HAsTe3 (No. 148) was studied in GGA-PBEsol, where its cell length a equals 7.128 angstrom, its cell length c equals 15.49 angstrom, its density equals 6.704 g cm⁻³ and its mean nearest-neighbor separation equals 2.363 angstrom.
Within GGA-PBE, NbLaSe4 (No. 88) (-3% biaxial strain parallel to (001)) is found to have a mean atomic volume of 28.3 Å³ per atom.
Within PET-OMAD-S (machine-learned potential), Bi6GaTl5 (No. 139) (remark: without LO-TO splitting) is found to have a highest Γ-point phonon frequency of 86 cm^-1.
Within GW (G0W0 from PBE), HgMg3S2Se2 (P3m1) (-1% biaxial strain in the (11-20) plane) is found to have a theoretical VBM–CBM gap of 1.91 eV.